1. tetragonal Mg3AsN [P4/mbm]: r²SCAN energy separation ΔE to the next valence band 0.00 eV
2. tetragonal LiCa2NS [P4/mmm]: r²SCAN energy separation ΔE to the next valence band 0.00 eV
3. monoclinic PbCdOCl2 [P21/c]: r²SCAN energy separation ΔE to the next valence band 0.01 eV
4. trigonal Na3LaP2 [P-3m1]: r²SCAN energy separation ΔE to the next valence band 0.09 eV
5. orthorhombic K3Hg(NO2)4(NO3) [Pnma]: r²SCAN energy separation ΔE to the next valence band 0.00 eV
6. monoclinic Rb3PrTb2S6 [C2/m]: r2SCAN+rVV10 energy separation ΔE to the next valence band 0.00 eV
7. hexagonal ordered Sr0.5Ca0.5As [P-62m]: r2SCAN+rVV10 energy separation ΔE to the next valence band 0.00 eV
8. Rb3Cu5O4 [P21/c]: r²SCAN energy separation ΔE to the next valence band 0.00 eV